Task: estimate the r2SCAN meta-GGA result for Bi7NbSi8O28 in #1.
Answer: K0 91 GPa

Q: What does r2SCAN meta-GGA give for Hg3BeTe4 in #121 (elements: metals)?
A: The lowest E_f (antisite pair) is 0.25 eV.

Q: What does RPBE give for the (210) surface of CaPtIn in Pnma (remark: on (210), with the saddle 0.25 eV below the gas)?
A: The DFT-RPBE H2O dissociation barrier starting from the gas-phase molecule is 0.00 eV.

Q: What does r2SCAN meta-GGA give for a (201) slab of MgBe7Cd8Sn16P32 in #81 (remark: may be polar)?
A: The surface energy γ is 0.88 J m⁻².

Q: What does r2SCAN meta-GGA give for a (210) slab of CsK(ClO4)2 in #11?
A: The surface energy γ is 0.12 J m⁻².

Task: estimate the r2SCAN meta-GGA result for CrNi6Sn in #187.
Answer: K0 181 GPa

Q: What does r2SCAN+rVV10 give for Rb2SnO2S in #63?
A: The volumetric mass density is 4.45 g/cm^3, the energy relative to the most stable decomposition products is -28 meV per atom and the cohesive energy Ec is 3.95 eV atom⁻¹.

Task: estimate the r2SCAN+U result for Ca2ZnWO6 in P21/c.
Answer: magnetic moment 0.00 Bohr magnetons per atom

Task: estimate the r2SCAN meta-GGA result for N_{i} in Cu7Ag in #225.
Answer: binding energy of a single interstitial N atom -1.47 eV, volume change on inserting one N atom 8.9 Å3 and net spin moment change of the simulation cell after inserting one nitrogen atom 0.00 μ_B

Q: What does r2SCAN meta-GGA give for AgCr5S8 in #11 (remark: the magnetic order is undecided)?
A: The max. atomic moment is 2.68 μ_B, the saturation magnetization is 0.00 T and the FM stabilisation energy against the most favourable competing order is -19 meV per magnetic atom.

Task: estimate the r2SCAN meta-GGA result for LiMg6In8RuF40 in #2 (remark: the magnetic order is undecided).
Answer: magnetic moment 0.02 Bohr magnetons per atom

Q: What does r2SCAN+rVV10 give for stannite Cu2BeSnSe4?
A: The average volume per atom is 21.2 Å^3/atom.

Q: What does r2SCAN+rVV10 give for HgCdSbCl in #51?
A: The volumetric mass density is 5.90 g/cm^3, the energy relative to the most stable decomposition products is 67 meV per atom and the cohesive energy Ec is 2.03 eV atom⁻¹.

Q: What does r2SCAN meta-GGA give for V_{O}^{0} in LiMn3O6 in #141?
A: The net magnetic moment of the vacancy supercell relative to the pristine supercell is 0.00 μ_B.

Q: What does r2SCAN meta-GGA give for Sc4InN3 in #194?
A: The K0 is 143 GPa.

Task: estimate the r2SCAN meta-GGA result for Hf5TiC5 in C2/m.
Answer: formation energy per atom -0.94 eV atom⁻¹